First-principles data

HSE06 gives IrLiK2Cl6 (I4/m) a volume of 24 Å³/atom.
PET-OMAD-S (machine-learned potential) predicts that Ag2Au2CaBa (P-3m1) (remark: without LO-TO splitting) has a top optical phonon of 176 cm-1.
PBEsol predicts that Ti2CN (I4_1/amd) has a density of states within about 0.2 eV of the Fermi level of 0.307 states/eV per atom.
HSE12 predicts that W2ZrTa3 (P4/mmm) (at the lattice parameters of Ta3NbW2) (remark: without LO-TO splitting) has a top optical phonon of 211 cm-1.
LDA gives MgCsAs (C2/m) a mean electron mass of 0.10 m_e.
r2SCAN gives SrTiF5 (C2/c) (remark: doubtful) a mean electron mass of 5.14 m_e.
B3PW91 predicts that CuAgHgSnS4 (I-4) (+2.25% biaxial strain in the (001) plane, other dimensions held) has a calculated smallest direct gap of 0.922 eV.
r2SCAN+rVV10 gives SnScSbTe4 (R3m) (remark: doubtful) a hole mass (harmonic mean over directions) of 0.470 m_e.
r2SCAN gives ZnZrO3 (R-3) (on the lattice of ZnTiO3) a static permittivity of 15.
mTASK gives TlGeI3 (R-3) a mean electron mass of 0.60 m_e.
r2SCAN gives RbIr2As2 (I4/mmm) a density of states within about 0.4 eV of the Fermi level of 0.275 states/eV per atom.
CHGNet 0.3.0 (machine-learned potential) gives NiCuSb2 (P-3m1) (+2% biaxial strain in the (11-20) plane) an energy relative to the unstrained cell of 3.093 meV/atom and a mean in-plane stress, positive in tension of 1.321 GPa.